Computed values

crystal  symmetry  case  method  remark  top optical phonon [cm⁻¹]
orthorhombic PbGe<sub>5</sub>  Imm2, orthorhombic  -  LDA  without LO-TO splitting  280
tetragonal InSb<sub>2</sub>O<sub>4</sub>Br  P4/mmm, tetragonal  -  LDA  without LO-TO splitting  561
tetragonal InTa<sub>2</sub>  I4/mmm, tetragonal  -  PBEsol  without LO-TO splitting  187
tetragonal ScLaSi  I4/mmm, tetragonal  -  PBEsol  without LO-TO splitting  264
cubic Ca<sub>3</sub>NF<sub>3</sub>  Pm-3m, cubic  -  r2SCAN  without LO-TO splitting  382
W2SnS3Se3  Cm  +1.6% biaxial strain in the (001) plane  rVV10  without LO-TO splitting  357
tetragonal AlGaBeTe<sub>4</sub>  I-4, tetragonal  +0.8% isotropic strain within the (001) plane  HISS+SOC  without LO-TO splitting  456
SrCaAuSb  F-43m  -  N12-SX  without LO-TO splitting  158
tetragonal LaSb<sub>2</sub>B<sub>2</sub>N  I4/mmm, tetragonal  -  PET-OMAD-S (machine-learned potential)  without LO-TO splitting  1493
tetragonal LuYO<sub>2</sub>H<sub>2</sub>  P-4m2, tetragonal  -  MACE-MPA-0 (machine-learned potential)  without LO-TO splitting  1128
D022 Al<sub>3</sub>Ta  -  -1% isotropic strain within the (001) plane  BEEF-vdW  without LO-TO splitting  367
monoclinic Pt<sub>2</sub>P<sub>3</sub>N  P2<sub>1</sub>, monoclinic  -4.5% [010] uniaxial strain  PBEsol  without LO-TO splitting  713
tetragonal Sn<sub>3</sub>NiCa  I4mm, tetragonal  -  HSE06  without LO-TO splitting  231
Cs2AgBr  P4/mmm  -  SevenNet-l3i5 (machine-learned potential)  without LO-TO splitting  73
orthorhombic Cu<sub>3</sub>Mg<sub>5</sub>  Cmmm, orthorhombic  -  PET-OMat-S (machine-learned potential)  without LO-TO splitting  355
trigonal VWTiC<sub>3</sub>  P3m1, trigonal  +1% isotropic strain within the (10-10) plane  r2SCAN  without LO-TO splitting  671
trigonal Zn<sub>2</sub>Co<sub>2</sub>Ge  P-3m1, trigonal  -  PBEsol  without LO-TO splitting  296
Ti5In  P-62m  +1% biaxial strain in the (0001) plane  PBEsol  without LO-TO splitting  245
monoclinic Cr<sub>5</sub>Ti  C2/m, monoclinic  -2.4% isotropic strain within the (010) plane  MACE-MPA-0 (machine-learned potential)  without LO-TO splitting  306
cubic NbAu<sub>3</sub>Te<sub>4</sub>  P-43m, cubic  -3% isotropic strain within the (110) plane  r2SCAN  without LO-TO splitting  230
Rh3PtAl4  Pmmm  at 1.5 GPa  MACE-MPA-0 (machine-learned potential)  without LO-TO splitting  317
TiNbVW  F-43m  -  vdW-DF3-opt2  without LO-TO splitting  238
monoclinic Al<sub>2</sub>In<sub>2</sub>N<sub>3</sub>P  Cm, monoclinic  -  r2SCAN  without LO-TO splitting  686
TaN  P-62m  at 4 GPa  PBEsol  without LO-TO splitting  719